We ran r²SCAN on TaSi2 on GaN(0001) and found that its interface energy is 1.51 J/m².

When a film of VB(001) [Cmcm] on CaB2O4(001) [Pbcn] is calculated with r2SCAN+rVV10, the shortest distance across is 1.97 Å and the interface dipole is 0.75 eV.

When the interface between TiCu and GaAs(100) is calculated with r²SCAN, the interface energy is -0.25 J/m².

When Os(0001) on Ta3N5(011) (pseudobrookite structure) is calculated with r2SCAN+rVV10 with HSE06 band edges, the electron barrier is 0.45 eV.

When crystalline Ta3Al/ZrO2, interfacial oxygen 7 nm⁻² is calculated with r2SCAN with HSE06 band edges (remark: a learned potential made the glass; doubtful), the hole barrier is 4.032 eV.

When O_As or O_P at the In0.5Ga0.5As/InP(001) interface (at a coverage of 1.43 × 10¹⁴ atoms cm⁻²) is calculated with r²SCAN, the energy relative to the main interface site (in place of P, in the interior of InP) is 0.03 eV, the energy relative to the main interface site (in place of P, in the sixth atomic layer of InP) is 0.02 eV, the energy relative to the main interface site (in place of P, in the fourth atomic layer of InP) is 0.02 eV, the energy relative to the main interface site (in place of P, in the second atomic layer of InP) is 0.00 eV, the energy relative to the main interface site (in place of As, in the first atomic layer of In0.5Ga0.5As) is 0.14 eV and the energy relative to the main interface site (in place of As, in the interior of In0.5Ga0.5As) is 0.25 eV.

When a film of CaCN2(11-20) [R-3m] on Ba2Bi2O5(100) [P21/c] is calculated with r2SCAN+rVV10, the work of separation is 0.64 J/m², the shortest distance across is 2.18 Å and the interface dipole is -0.17 eV.

When a film of TmIn3(100) [Pm-3m] on Bi4Si3O12(100) [I-43d] is calculated with r2SCAN+rVV10, the shortest distance across is 1.99 Å and the interface dipole is -1.12 eV.

When the PdCoO2(01-15) [R-3m]/MgCN2(11-20) [R-3m] interface is calculated with r2SCAN+rVV10 with HSE06 band edges (remark: this method failed a lab check: a barrier's change between two metals on one substrate), the electron barrier is 2.58 eV and the hole barrier is 2.45 eV.

When Ta0.6Ti0.4O2.3 on top of 4H-SiC is calculated with r2SCAN with hybrid band edges (remark: a learned potential made the glass; this method failed a lab check: barrier for electrons), the electron barrier is 0.003 eV.

When SiO2(101) (α-cristobalite structure) covered by Ir(111) is calculated with r2SCAN+rVV10, the spacing is 2.41 Å.

We ran r2SCAN+rVV10 on La2SiO5(100) (X1 oxyorthosilicate type) covered by Bi(0001) and found that its spacing is 2.82 Å.

We ran r2SCAN with HSE06 band edges on WC on GaSb(001) (remark: this method failed a lab check: a barrier's change between two contacts on one III–V crystal; this method failed a lab check: a barrier's change between two nitrides or other such compounds on Si or Ge) and found that its electron barrier is 0.42 eV and its hole barrier is 0.12 eV.

When the junction between GaAsSb (Sb fraction 0.3125) and In0.125Ga0.875As0.875Sb0.125 on AlAs(001) is calculated with HSE06+SOC, the electron barrier from the first layer into the second is -0.226 eV, the hole barrier from the first layer into the second is 0.206 eV, the calculated first layer's gap is 0.900 eV and the calculated second layer's gap is 0.880 eV.

When a film of LiGa(111) [Fd-3m] on GaSe(0001) [P-6m2] is calculated with r2SCAN+rVV10 (remark: this method failed a lab check: work of separation), the work of separation is 0.35 J/m².

When a stack of two CoCl2 monolayers is calculated with r2SCAN+rVV10 (remark: this method failed a lab check: normal stiffness), the normal stiffness is 49.7 GPa/nm.

We ran r2SCAN+rVV10 with HSE06 band edges on AlInAs2(001) [P-4m2] [zincblende (100)] with an AcOBr(001) [P4/nmm] overlayer and found that its valence offset (film less substrate) is -2.79 eV and its conduction offset (film less substrate) is 0.99 eV.

When CaO(001) (rock salt type) covered by Ti(0001) is calculated with r2SCAN+rVV10 with HSE06 band edges, the electron barrier is 0.93 eV.

We ran r²SCAN on the interface between ZrGa and BeTe(001) and found that its interface energy is 0.09 J/m².

We ran r2SCAN+rVV10 on a film of Ta2Ni(110) [I4/mcm] on In2Ge2O7(010) [C2/m] and found that its shortest distance across is 1.98 Å and its interface dipole is -0.42 eV.

When a film of C(0001) [P63/mmc] on BaNiO3(10-10) [P63/mmc] is calculated with r2SCAN+rVV10 (remark: this method failed a lab check: work of separation), the work of separation is 0.38 J/m².

When a film of Cu2ZnGeTe4(100) [I-4] on Ga2Te5(121) [I4/m] is calculated with r2SCAN+rVV10, the work of separation is 0.27 J/m², the shortest distance across is 2.50 Å and the interface dipole is -0.71 eV.

When a film of K(110) [Im-3m] on MnIr(112) [P4/mmm] is calculated with r2SCAN+rVV10, the work of separation is 1.21 J/m², the shortest distance across is 3.22 Å and the contact potential is -1.95 eV.

When BaMg2P2(0001) [P-3m1] with a CdSe(0001)A [P63mc] overlayer is calculated with r2SCAN+rVV10 with HSE06 band edges, the valence offset (film less substrate) is -0.48 eV and the conduction offset (film less substrate) is -0.77 eV.